zincblende SiGe, Sb–vacancy complex (Sb<sub>Si</sub>–V<sub>Si</sub>), chemically ordered alloy, total spin moment of 0 μ_B in the +1 charge state and 1 μ_B in the 0 charge state
functional: DD-r²SCAN
remark: the same atoms are lower as another defect; the spin is unsure; such values missed their lab check
vertical PL energy, conduction band electron captured by the defect at q = +1: 0.78 eV
vertical photoionization energy for electron emission from charge state 0: 0.97 eV
vertical emission energy for recombination of a valence band hole with the defect in charge state 0: 0.13 eV
E<sub>opt</sub> (vertical), hole photoionization to the valence band from charge +1: 0.32 eV

InGaZnO4 [P2/m], Mg on Zn's site next to a vacancy of Zn, with its cations ordered, net spin 1 μB at charge +1 and 0 μB at charge 0
functional: DD-r²SCAN
remark: one charge is never the lowest (negative U); such values missed their lab check
vertical PL energy, conduction band electron captured by the defect at q = +1: 0.56 eV
vertical photoionization energy for electron emission from charge state 0: 3.66 eV
vertical emission energy for recombination of a valence band hole with the defect in charge state 0: 0.42 eV
E<sub>opt</sub> (vertical), hole photoionization to the valence band from charge +1: 3.53 eV

monoclinic HfO2 [P21/c], Ti on Hf's site next to interstitial Li, net spin 0 μB at charge +1 and 1 μB at charge 0
functional: DFT-r2SCAN
remark: such energies were too low in their lab check
vertical PL energy, conduction band electron captured by the defect at q = +1: 0.75 eV
vertical photoionization energy for electron emission from charge state 0: 2.56 eV

monoclinic ZrO2 [P21/c], Tc on Zr's site, net spin 2 μB at charge -1 and 1 μB at charge -2
functional: DFT-r2SCAN
remark: the spin is unsure; the host also self-traps holes; such energies were too low in their lab check
vertical emission energy for recombination of a valence band hole with the defect in charge state -2: 3.28 eV

HfZrO<sub>4</sub> [Pc, no. 7], C at the O position (C<sub>O</sub>), before capture: O site, 2 Hf + 2 Zr at d̄ = 2.19 Å, after capturing an electron: O site, 2 Hf + 2 Zr at d̄ = 2.19 Å, M = 0 μB (q = +4), 1 μB (q = +3), metastable at q = +3
functional: DFT-r2SCAN
remark: it has rearranged away from the named sites; the host also self-traps holes; such energies were too low in their lab check
vertical emission energy for recombination of a valence band hole with the defect in charge state +3: 2.24 eV

monoclinic Ga<sub>2</sub>O<sub>3</sub>, Na at the Ga position (Na<sub>Ga</sub>), on Ga bonded to 6 O at 2.00 Å on average, magnetization 1 μB per cell at charge -1 and 0 μB per cell at charge -2
functional: DFT-HSE06
remark: the host also self-traps holes; such energies were too low in their lab check
vertical emission energy for recombination of a valence band hole with the defect in charge state -2: 0.49 eV
E<sub>opt</sub> (vertical), hole photoionization to the valence band from charge -1: 2.72 eV

Si-I, S–O complex (S<sub>Si</sub>–O<sub>i</sub>), spin state with total moment 0 μB for defect charge +2 and 1 μB for defect charge +1
functional: DFT-r2SCAN
remark: such energies were too low in their lab check
vertical PL energy, conduction band electron captured by the defect at q = +2: 0.48 eV
vertical photoionization energy for electron emission from charge state +1: 0.77 eV
E<sub>opt</sub> (vertical), hole photoionization to the valence band from charge +2: 0.29 eV

Si2N2O [Cmc21], Ni on Si's site, net spin 5 μB at charge +1 and 4 μB at charge 0
functional: DFT-HSE06
remark: the spin is unsure; such energies were too low in their lab check
vertical PL energy, conduction band electron captured by the defect at q = +1: 5.40 eV
E<sub>opt</sub> (vertical), hole photoionization to the valence band from charge +1: 1.20 eV

wurtzite AlN, N self-interstitial (N<sub>i</sub>), spin state with total moment 1 μB for defect charge +2 and 2 μB for defect charge +1
functional: DFT-r2SCAN
remark: one charge would lose its carrier to a band; such energies were too low in their lab check
vertical PL energy, conduction band electron captured by the defect at q = +2: 3.83 eV
E<sub>opt</sub> (vertical), hole photoionization to the valence band from charge +2: 1.08 eV

hexagonal La2O3 [P-3m1], C on O's site, net spin 0 μB at charge +6 and 1 μB at charge +5, in a metastable form at charge +5
functional: DFT-r2SCAN
remark: it has rearranged away from the named sites; one charge is never the lowest (negative U); an unsure charge correction; such energies were too low in their lab check
vertical PL energy, conduction band electron captured by the defect at q = +6: 0.85 eV
vertical photoionization energy for electron emission from charge state +5: 2.91 eV

4H-SiC, vacancy–H complex (V<sub>C</sub>–H<sub>i</sub>), C_h site, net magnetic moment 1 μB at q = +2 and 0 μB at q = +1, not the lowest-energy form but a metastable one at q = +1
functional: DFT-r2SCAN
remark: one charge is never the lowest (negative U); such energies were too low in their lab check
vertical PL energy, conduction band electron captured by the defect at q = +2: 1.52 eV
E<sub>opt</sub> (vertical), hole photoionization to the valence band from charge +2: 1.08 eV

α-quartz GeO2 [P3121], Al on Ge's site, net spin 2 μB at charge +1 and 1 μB at charge 0, in a metastable form at charge 0
functional: DFT-r2SCAN
remark: one charge would lose its carrier to a band; such energies were too low in their lab check
vertical PL energy, conduction band electron captured by the defect at q = +1: 3.86 eV
E<sub>opt</sub> (vertical), hole photoionization to the valence band from charge +1: 0.36 eV

2H-MoS<sub>2</sub>, S vacancy (V<sub>S</sub>), spin state with total moment 0 μB for defect charge 0 and 1 μB for defect charge -1
functional: DD-r²SCAN
remark: may be a broken-symmetry spin state; such values missed their lab check
vertical PL energy, conduction band electron captured by the defect at q = 0: 0.53 eV
vertical photoionization energy for electron emission from charge state -1: 0.70 eV
vertical emission energy for recombination of a valence band hole with the defect in charge state -1: 0.66 eV
E<sub>opt</sub> (vertical), hole photoionization to the valence band from charge 0: 0.83 eV

alpha-Al2O3 [R-3c], Mo on Al's site, net spin 0 μB at charge -3 and 1 μB at charge -4, in a metastable form at charge -3
functional: DD-r²SCAN
remark: a lower electronic state was found; an unsure charge correction; such values missed their lab check
vertical PL energy, conduction band electron captured by the defect at q = -3: 1.58 eV
vertical photoionization energy for electron emission from charge state -4: 3.81 eV
vertical emission energy for recombination of a valence band hole with the defect in charge state -4: 6.34 eV
E<sub>opt</sub> (vertical), hole photoionization to the valence band from charge -3: 8.57 eV

bixbyite In<sub>2</sub>O<sub>3</sub>, N–vacancy complex (N<sub>O</sub>–V<sub>O</sub>), N↑ − N↓ equivalent to 1 μB at q = +2 and 0 μB at q = +1, higher-lying local minimum at q = +1
functional: DFT-HSE06
remark: one charge is never the lowest (negative U); such energies were too low in their lab check
vertical PL energy, conduction band electron captured by the defect at q = +2: 0.36 eV
vertical photoionization energy for electron emission from charge state +1: 2.35 eV

wurtzite GaN [P63mc], Ca on Ga's site next to a vacancy of Ga, net spin 2 μB at charge +2 and 1 μB at charge +1
functional: DFT-r2SCAN
remark: the same atoms are lower as another defect; one charge would lose its carrier to a band; such energies were too low in their lab check
vertical PL energy, conduction band electron captured by the defect at q = +2: 2.05 eV
E<sub>opt</sub> (vertical), hole photoionization to the valence band from charge +2: 0.31 eV